First-principles data

When Cs₃Ge₂Cl₇ (space group I4/mmm) is calculated with r2SCAN+rVV10, the me* is 0.31 m_0. When C18H10N4O4Zn (space group P-1) is calculated with r2SCAN+rVV10, the me* is 5.20 m_0. When C₂H₈Cl₂CoN₄S₂ (space group Cc) is calculated with r2SCAN+rVV10, the me* is 12.00 m_0. When LiFeV(PO₄)₂F₂ (space group P1) is calculated with r2SCAN+U, the me* is 4.00 m_0.